Computed values

Calculations on Al on Mg's site in MgCd3S4 [P-43m] with HSE06 yield a (+/0) defect level above the top of the valence band of 2.65 eV and a donor ionization energy (+/0) of 0.04 eV.
With HSE06, we obtain for a substitutional Mn impurity at the Sc site (MnSc) in Sc2S3 [#70] (Wyckoff position 16g (0.12, 0.12, 0.04)) a (+/0) defect level above the top of the valence band of 0.39 eV, a donor ionization energy (+/0) of 1.61 eV, an acceptor ionization energy (0/-) of 0.92 eV and a (0/-) defect level below the bottom of the conduction band of 1.07 eV.